DFT results

When a (010) film of LaCo$_{2}$Zn$_{5}$ (with a thickness of about 7 Å, orientation given in the ordered crystal's own axes) is calculated with HSEsol (remark: doubtful), the average DOS within approximately ±0.2 eV of the Fermi level is 0.368 states/eV per atom. We ran rVV10 on a sheet of Ge3Te4 [R-3m] (2 layers) and found that its workfunction is 5.04 eV. We ran r²SCAN on the Ta$_{4}$CN(010) surface [C2/m, No. 12] (7.7 Å slab) and found that its surface energy γ is 3.35 J m-2. We ran PBEsol on the point defect $\mathrm{Lu_{La}}$ in CaLaPdCu [F$\bar{4}$3m, No. 216] (1 out of 8) (remark: doubtful) and found that its ΔE$_{sub}$ is -0.13 eV. We ran PBEsol on the ordered Mg$_{0.2}$Zn$_{0.8}$Se$_{0.8}$Te$_{0.2}$(010) surface [Cm, No. 8] (6.1 Å slab) and found that its VBM depth below vacuum is 5.60 eV. When the La$_{2}$Pt$_{2}$In(100) surface [P4/mbm, No. 127] (7.8 Å slab) is calculated with MS0, the calculated VBM–CBM gap is 0.00 eV. We ran TASK on the point defect $\mathrm{Ni_{In}}$ in hexagonal InGaO$_{3}$ (1 out of 6) and found that its total spin magnetic moment of the cell is 1 μB and its largest local magnetic moment (spin contribution) is 1.004 μB. When the point defect $\mathrm{Pd_{Rh}}$ in HfZrMoRh [P4mm, No. 99] (1 out of 8) is calculated with r²SCAN+D3(BJ)-ATM+SOC (remark: doubtful: it includes the strain energy of another functional's geometry), the ΔE$_{sub}$ is 0.30 eV. We ran PBEsol on MgScIr4Ga2 [P4/mmm] and found that its second-order elastic constant C$_{33}$ is 319.3 GPa, its second-order elastic constant C$_{44}$ is 114.7 GPa and its polycrystalline Poisson's ratio ν (Hill average) is 0.293. We ran PBEsol on C substituting for N in K2N2F [P-1] (1 in 14) (remark: doubtful: the cell isn't fully relaxed) and found that its ΔE$_{sub}$ is 0.10 eV. We ran r²SCAN+SOC on the PtBiSe(001) surface [P2$_{1}$3, No. 198] (9.7 Å slab) and found that its average DOS within approximately ±0.2 eV of the Fermi level is 0.401 states/eV per atom. We ran MACE-MPA-0 (machine-learned potential) on the Pt$_{5}$Cu$_{4}$(100) surface [I4/mmm, No. 139] (8.1 Å slab) and found that its surface energy γ is 1.62 J m-2.